Q: What does DFT (r2SCAN) give for V3C (space group Pmmn, No. 59) (remark: doubtful)?
A: The total energy with respect to the Cmcm structure is 28.03 meV atom⁻¹.

Task: estimate the r2SCAN+D3(BJ) result for C4H10N2S4 (space group P21/c) (+3% shear strain between [010] and [001]).
Answer: directionally averaged hole effective mass (harmonic mean) 1.337 mₑ, energy relative to the unstrained structure 0.585 meV atom⁻¹ and tangential stress 0.502 GPa

Task: estimate the PET-OMat-S (machine-learned potential) result for PtPdSi2 (space group P4/mmm, No. 123).
Answer: modulus of rigidity (Hill average) 7.92 GPa, VRH-averaged elastic modulus E 23.39 GPa, total energy with respect to the Fm-3m structure 15.75 meV atom⁻¹, Poisson's ratio ν_H in the Hill approximation 0.477, isotropic aggregate V_P 4.154 km s⁻¹ and v_t (polycrystal) 0.876 km s⁻¹

Task: estimate the DFT (r2SCAN) result for PdPtNi6 (space group P-6m2) (spins ferromagnetic).
Answer: calculated band gap 0.00 eV

Q: What does vdW-DF give for Pd2S3 (space group R-3m, No. 166) (under 4.5 GPa)?
A: The DOS within ~0.2 eV of E_F is 0.295 states/eV per atom.

Q: What does DFT-LDA give for ordered RbAg3Sn0.5Ge0.5 (space group R3m, No. 160)?
A: The calculated band gap is 0.00 eV.

Task: estimate the DFT-LDA result for Au2CuIn (space group P4/mmm, No. 123) (lattice parameters set to Ni2CuIn values) (remark: doubtful).
Answer: ⟨v_F⟩ 12.52 10⁵ m/s

Task: estimate the DFT-LDA result for Hf2SnV2Se10 (space group P-3m1, No. 164).
Answer: total magnetic moment per atom 0.15 Bohr magnetons per atom